r2SCAN + Landauer transport gives the hcp Ru (10$\bar{1}$1)[1$\bar{2}$10] symmetrical tilt grain boundary containing B (at interstitial sites, 2.53 atoms nm⁻² of solute) (remark: this method missed its lab check on pure metals' clean boundaries; may not be converged) a solute contribution to the specific grain boundary resistance of 0.171 fΩ m², a specific resistance (resistance × area) of 0.455 fΩ m², a ⟨R⟩, average electron reflection probability of 42.5 % and a ballistic Landauer conductance per unit area of 0.9337 ×10¹⁵ S/m².

LAK + Landauer transport gives O at the asymmetric 82° grain boundary (-1 3 -2)/(-1 0 1) in C54 TiSi2 (lowest arrangement found, 4.97 solute atoms per nm², with a the shortest axis and c the longest) (remark: the same calculation in r2SCAN missed its lab check on pure metals' clean boundaries; the solute changed the boundary's structure; a lower structure may exist) a solute contribution to the specific grain boundary resistance of 0.41 fΩ m², a specific resistance (resistance × area) of 2.38 fΩ m², an electron reflection coefficient R (mean), ($\bar{1}$ 3 $\bar{2}$) side incidence of 60.0 %, an electron reflection coefficient R (mean), ($\bar{1}$ 0 1) side incidence of 60.9 % and a ballistic Landauer conductance per unit area of 0.2535 ×10¹⁵ S/m².

LAK + Landauer transport predicts that interstitial C at the Σ7 (321)[-111] symmetric tilt grain boundary in CsCl-type RuAl (solute concentration per unit boundary area: 1.0 nm⁻²) (remark: the same calculation in r2SCAN missed its lab check on pure metals' clean boundaries; may not be converged) has a solute contribution to the specific grain boundary resistance of -0.13 fΩ m², a specific resistance (resistance × area) of 1.05 fΩ m², a ⟨R⟩, average electron reflection probability of 58.8 % and a ballistic Landauer conductance per unit area of 0.5623 ×10¹⁵ S/m².

r2SCAN + Landauer transport gives Mg at the Σ5 (001) twist grain boundary in bcc Mo (substituting for Mo, 2.01 solute atoms per nm²) (remark: this method missed its lab check on pure metals' clean boundaries; may not be converged) a solute contribution to the specific grain boundary resistance of 0.020 fΩ m², a specific resistance (resistance × area) of 1.14 fΩ m², a ⟨R⟩, average electron reflection probability of 58.5 % and a ballistic Landauer conductance per unit area of 0.5130 ×10¹⁵ S/m².

r2SCAN + Landauer transport predicts that P at the grain boundary of a Σ7 (321)[$\bar{1}$11] symmetric tilt bicrystal of bcc W (at interstitial sites, 5.32 atoms nm⁻² of solute) (remark: this method missed its lab check on pure metals' clean boundaries; may not be converged) has a solute contribution to the specific grain boundary resistance of 0.71 fΩ m², a specific resistance (resistance × area) of 1.89 fΩ m², a ⟨R⟩, average electron reflection probability of 61.1 % and a ballistic Landauer conductance per unit area of 0.3234 ×10¹⁵ S/m².

PBEsol + Landauer transport predicts that the phosphorus-containing Σ = 3 (111)[1$\bar{1}$0] symmetrical tilt (coherent twin) boundary in face-centred cubic Cu (solute in place of Cu, solute density per area 1.51 nm⁻²) (remark: the same calculation in r2SCAN missed its lab check on pure metals' clean boundaries; the solute hardly binds there; the solute's site lies off the boundary plane; may not be converged) has a solute contribution to the specific grain boundary resistance of 0.124 fΩ m², a specific resistance (resistance × area) of 0.151 fΩ m², a ⟨R⟩, average electron reflection probability of 14.4 % and a ballistic Landauer conductance per unit area of 0.9537 ×10¹⁵ S/m².

LAK + Landauer transport predicts that Ni substituting for Si at the (011) twin boundary in MnP-type NiSi (1.51 solute atoms per nm²) (remark: the same calculation in r2SCAN missed its lab check on pure metals' clean boundaries; the solute hardly binds there; the solute's site lies off the boundary plane; may not be converged) has a solute contribution to the specific grain boundary resistance of 0.25 fΩ m², a specific resistance (resistance × area) of 2.14 fΩ m², a ⟨R⟩, average electron reflection probability of 54.5 % and a ballistic Landauer conductance per unit area of 0.2549 ×10¹⁵ S/m².

LAK + Landauer transport gives interstitial O at the asymmetric 52.2° grain boundary (3 -4 0)/(2 -11 10) (Σ75) in CsCl-type NiAl (site ranked 1 of 141 from the most stable by a learned potential, 0.81 solute atoms per nm²) (remark: the same calculation in r2SCAN missed its lab check on pure metals' clean boundaries; may depend on the cell's size; may not be converged) a solute contribution to the specific grain boundary resistance of 0.052 fΩ m², a specific resistance (resistance × area) of 0.830 fΩ m², an electron reflection coefficient R (mean), (3 $\bar{4}$ 0) side incidence of 45.8 %, an electron reflection coefficient R (mean), (2 $\bar{1}$1 10) side incidence of 46.4 % and a ballistic Landauer conductance per unit area of 0.5553 ×10¹⁵ S/m².

PBEsol + Landauer transport gives Ru at the Σ11 (113)[1$\bar{1}$0] STGB in fcc Ir (solute in place of Ir, solute density per area 2.72 nm⁻²) (remark: the same calculation in r2SCAN missed its lab check on pure metals' clean boundaries; the solute hardly binds there; the solute's site lies off the boundary plane; may not be converged) a solute contribution to the specific grain boundary resistance of 0.016 fΩ m², a specific resistance (resistance × area) of 0.294 fΩ m², a ⟨R⟩, average electron reflection probability of 37.6 % and a ballistic Landauer conductance per unit area of 1.279 ×10¹⁵ S/m².

PBEsol + Landauer transport predicts that the fcc Rh Σ9 (221)[1$\bar{1}$0] symmetrical tilt grain boundary containing F (solute in place of Rh, solute density per area 4.62 nm⁻²) (remark: the same calculation in r2SCAN missed its lab check on pure metals' clean boundaries; the solute changed the boundary's structure; may not be converged) has a solute contribution to the specific grain boundary resistance of 0.168 fΩ m², a specific resistance (resistance × area) of 0.575 fΩ m², a ⟨R⟩, average electron reflection probability of 56.3 % and a ballistic Landauer conductance per unit area of 0.9792 ×10¹⁵ S/m².

LAK + Landauer transport gives interstitial N at the Σ11 (113)[1-10] symmetric tilt grain boundary in L12 Al3Sc (1.81 solute atoms per nm²) (remark: the same calculation in r2SCAN missed its lab check on pure metals' clean boundaries; may not be converged) a solute contribution to the specific grain boundary resistance of -0.030 fΩ m², a specific resistance (resistance × area) of 1.74 fΩ m², a ⟨R⟩, average electron reflection probability of 49.9 % and a ballistic Landauer conductance per unit area of 0.2861 ×10¹⁵ S/m².